We ran transition-state theory on optB88-vdW//r2SCAN+rVV10 (no better than guessing on published processes) on the initial uptake of bis(ethylcyclopentadienyl)ruthenium after the inhibitor acetylacetone (enol) (100 Pa; a layer with a one-molecule gap in each cell wherever it stays) on clean Ru(0001) vs. a-Si3N4, σ(NH2) = 4.3 nm⁻², σ(NH) = 4.3 nm⁻² (10 Pa precursor partial pressure) (remark: r2SCAN+rVV10 missed its lab check on sticking probabilities; first steps on ideal surfaces, not a film's selectivity; one patch of a glass that a learned potential made; the slab has a lower form; this approach missed its lab check on selectivity; uptake on Ru(0001) may be too high; uptake on Si3N4 is rough) and found that its log10 of the uptake rate on Ru(0001) over that on Si3N4 (150 °C) is 30.9, its log10 of the uptake rate on Ru(0001) over that on Si3N4 (250 °C) is 25.4 and its log10 of the uptake rate on Ru(0001) over that on Si3N4 (350 °C) is 21.4.